hybrid DFT (HSE06) run on NbPt2 (I4/mmm, no. 139) finished: computed band gap = 0.0 eV
MVS run on AuSb(11-20) surface (R-3m, no. 166), film thickness 4.1 Å finished: density of states within about 0.2 eV of the Fermi level = 0.261 states/eV per atom
hybrid DFT (HSE06) run on CsY2F7 (Cmmm, no. 65) finished: lattice constant a = 7.016 Å, lattice constant b = 11.61 Å, lattice constant c = 4.392 Å
DFT (PBEsol) run on Cs2TlSb (P21/m), (010) surface, 4.7 Å film finished: computed smallest direct gap = 1.152 eV